Q: What does PBEsol on HSE06 geometries give for Nb on Si's site in alpha-quartz SiO2 (P3221) (charge -1, spin 1, about C2 symmetry, nucleus: Nb with 4 O at 1.97 to 2.02 Å, part of the defect and with the most spin) (remark: transition-metal guests' couplings missed their lab check; the orbital term is left out, and may be large)?
A: The axial ⁹³Nb hyperfine coupling b (A∥ = a + 2b) is 29.9 MHz.

Q: What does ωB97X-D3(BJ) give for gaseous Ta(NEt)H3⁻ (doublet, anion of: (ethylimido)trihydridotantalum)?
A: The lowest Hirshfeld spin population on one lone H on the central Ta is 0.01 and the highest Hirshfeld spin population on one lone H on the central Ta is 0.04.

Q: What does HSE06 give for an O self-interstitial in beta-gallium oxide (C2/m) (charge +1, spin 1/2, about C1 symmetry, nucleus: Ga with 4 O at 1.83 to 1.88 Å, 2.84 Å from the atom with the most spin) (remark: the isotropic part lacks core polarization)?
A: The principal ⁶⁹Ga hyperfine value (smallest in size) is -6.48 MHz, the principal ⁶⁹Ga hyperfine value (middle in size) is -7.19 MHz and the principal ⁶⁹Ga hyperfine value (largest in size) is -7.43 MHz.

Task: estimate the RPBE//rev-vdW-DF2 result for the loss of one Cl atom from adsorbed SiCl3CH3 to the W(110) surface, leaving SiCl2CH3* and Cl* (remark: not checked against measurements).
Answer: reaction energy (each species adsorbed separately) -2.05 eV